## perovskite BaTiO<sub>3</sub>:Na,Nb (4 Na_Ba + 4 Nb_Ti per 8 f.u.), 1 SQS, stress = 0, SG Cc, pseudocubic a ≤ b ≤ c
r2SCAN+rVV10 results
remark: not checked against measurements; the cell is polar, so this may be a frozen ferroelectric's response; includes local shifts around the defects
ionic dipole moment per unit volume from formal charges: 24.6 μC/cm²

## GaN (gallium nitride), antisite nitrogen on the gallium sublattice, charge +3, Cs symmetry, local vibrational mode: the highest of 6, mainly a stretch of N-N
r2SCAN meta-GGA results
harmonic vibrational frequency: 1126 cm^-1
harmonic vibrational frequency with the defect's ¹⁴N replaced by ¹⁵N: 1103 cm^-1
ω<sub>harm</sub> (¹⁴N → ¹⁵N at an N 1.31 Å from the defect N): 1114 cm^-1